DFT results

HfTiC<sub>2</sub> [R-3m], (10-10) slab, 5.5 Å thick film by DFT (PBE) -> surface energy 3.82 J/m²
MnFeGaAs [P2<sub>1</sub>], (001) slab, 14.1 Å thick film by DFT (PBEsol) -> surface energy 1.61 J/m²
Mg<sub>2</sub>SSe [R3m], (11-20) slab, 18.2 Å thick film by PET-OMAD-S (machine-learned potential) -> surface energy 0.52 J/m²
NbIrSi [Pnma], (001) slab, 14.5 Å thick film by r2SCAN meta-GGA -> surface energy 3.01 J/m²
TaNbAsP [Imm2], (010) surface, 6.8 Å film by PET-OMat-S (machine-learned potential) -> surface energy 2.31 J/m²
argutite (GeO<sub>2</sub>), (001) slab, 7.2 Å thick film by DFT (PBEsol) -> surface energy 2.38 J/m²
BiSeCl [Pnma], (001) slab, 7.8 Å thick film by DFT-LDA (remark: doubtful: it includes the strain energy of another functional's geometry) -> surface energy 0.13 J/m²
TaW [Cmmm], (010) slab, 13.7 Å thick film by EAM (force field) -> surface energy 2.26 J/m²
Ag<sub>3</sub>In [P-6m2], (11-20) slab, 7.7 Å thick film by DFT (PBE) -> surface energy 0.54 J/m²
W<sub>4</sub>Cr [R-3m], (0001) slab, 13.5 Å thick film by r2SCAN+rVV10 (remark: doubtful: it includes the strain energy of another functional's geometry) -> surface energy 4.36 J/m²
TiMoC<sub>2</sub> [R-3m], (11-20) slab, 9.1 Å thick film by DFT-LDA (remark: doubtful: it includes the strain energy of another functional's geometry) -> surface energy 3.39 J/m²
orthorhombic TiNiSi [Pnma], (010) surface, 5.4 Å film by DFT (PBE) (remark: doubtful: it includes the strain energy of another functional's geometry) -> surface energy 2.64 J/m²